compound; space group; functional; result
PrPd2Si2; I4/mmm; DFT (r2SCAN); "interband ε2 (3 eV) 7.7; interband ε2 (5 eV) 7.6"
HfNi6Ge4; P-6m2; DFT (r2SCAN); "interband ε2 (3 eV) 16; interband ε2 (5 eV) 11"
BaPd3As2; C2/m; DFT (r2SCAN); "interband ε2 (3 eV) 7.9; interband ε2 (5 eV) 6.5"
BaSrZn10; Pmmm; DFT (r2SCAN); "interband ε2 (3 eV) 11; interband ε2 (5 eV) 4.0"
Ti2VFe3; P4/mmm; DFT (r2SCAN); "interband ε2 (3 eV) 20; interband ε2 (5 eV) 9.3"
Ba2ZnGa5; Cmcm; DFT (r2SCAN); "interband ε2 (3 eV) 18; interband ε2 (5 eV) 5.2"
Cs2KAg2Br7; I4/mmm; r2SCAN+rVV10; "interband ε2 (0.5 eV) 7.0; interband ε2 (0.75 eV) 5.2; interband ε2 (1 eV) 6.2; interband ε2 (1.25 eV) 6.0; interband ε2 (1.5 eV) 3.3; interband ε2 (2 eV) 0.94"
CaPtCuAl5; Imm2; DFT (r2SCAN); "interband ε2 (0.5 eV) 27; interband ε2 (0.75 eV) 33; interband ε2 (1 eV) 32; interband ε2 (1.25 eV) 29; interband ε2 (1.5 eV) 25; interband ε2 (2 eV) 27"
BaScP; P4/nmm; r2SCAN+rVV10; "interband ε2 (0.5 eV) 30; interband ε2 (0.75 eV) 21; interband ε2 (1 eV) 13; interband ε2 (1.25 eV) 8.3; interband ε2 (1.5 eV) 6.6; interband ε2 (2 eV) 4.5"
Ba2BiIrO6; Fm-3m; DFT (r2SCAN); "interband ε2 (0.5 eV) 2.1; interband ε2 (0.75 eV) 0.70; interband ε2 (1 eV) 0.64; interband ε2 (1.25 eV) 0.55; interband ε2 (1.5 eV) 0.39; interband ε2 (2 eV) 0.30"
ThAu2Hg; Fm-3m; DFT (r2SCAN); "interband ε2 (3 eV) 9.7; interband ε2 (5 eV) 8.2"
La4RuZn; C2/c; DFT (r2SCAN); "interband ε2 (3 eV) 12; interband ε2 (5 eV) 6.4"
SrMg4Cu; Pmma; DFT (r2SCAN); "interband ε2 (0.5 eV) 86; interband ε2 (0.75 eV) 46; interband ε2 (1 eV) 30; interband ε2 (1.25 eV) 24; interband ε2 (1.5 eV) 25; interband ε2 (2 eV) 17"
HfTi2NiRh2Al3; Amm2; DFT (r2SCAN); "interband ε2 (3 eV) 17; interband ε2 (5 eV) 10"
Au8Ga2Ge; C2/m; DFT (r2SCAN); "interband ε2 (0.5 eV) 126; interband ε2 (0.75 eV) 86; interband ε2 (1 eV) 62; interband ε2 (1.25 eV) 48; interband ε2 (1.5 eV) 35; interband ε2 (2 eV) 19"
CuZn5; P-62m; DFT (r2SCAN); "interband ε2 (0.5 eV) 66; interband ε2 (0.75 eV) 18; interband ε2 (1 eV) 6.6; interband ε2 (1.25 eV) 4.3; interband ε2 (1.5 eV) 11; interband ε2 (2 eV) 43"
IrIBr6; C2/m; r2SCAN+rVV10; "interband ε2 (0.5 eV) 7.1; interband ε2 (0.75 eV) 4.3; interband ε2 (1 eV) 3.4; interband ε2 (1.25 eV) 4.4; interband ε2 (1.5 eV) 2.4; interband ε2 (2 eV) 4.6"
Y5Zn4Al; P4/mmm; DFT (r2SCAN); "interband ε2 (0.5 eV) 17; interband ε2 (0.75 eV) 9.3; interband ε2 (1 eV) 12; interband ε2 (1.25 eV) 19; interband ε2 (1.5 eV) 24; interband ε2 (2 eV) 21"
Pt3Ga2As; Cmcm; DFT (r2SCAN); "interband ε2 (3 eV) 11; interband ε2 (5 eV) 9.2"
ScCuP2; P4/nmm; DFT (r2SCAN); "interband ε2 (0.5 eV) 23; interband ε2 (0.75 eV) 22; interband ε2 (1 eV) 18; interband ε2 (1.25 eV) 16; interband ε2 (1.5 eV) 16; interband ε2 (2 eV) 16"
Ca3AuSn3Bi2; P-62m; r2SCAN+rVV10; "interband ε2 (0.5 eV) 54; interband ε2 (0.75 eV) 38; interband ε2 (1 eV) 35; interband ε2 (1.25 eV) 20; interband ε2 (1.5 eV) 14; interband ε2 (2 eV) 15"
WMo2; Cmcm; DFT (r2SCAN); "interband ε2 (3 eV) 24; interband ε2 (5 eV) 27"
MgAuIn; F-43m; DFT (r2SCAN); "interband ε2 (0.5 eV) 15; interband ε2 (0.75 eV) 25; interband ε2 (1 eV) 39; interband ε2 (1.25 eV) 27; interband ε2 (1.5 eV) 12; interband ε2 (2 eV) 4.3"
EuCu2Si2; I4/mmm; DFT (r2SCAN); "interband ε2 (3 eV) 11; interband ε2 (5 eV) 8.2"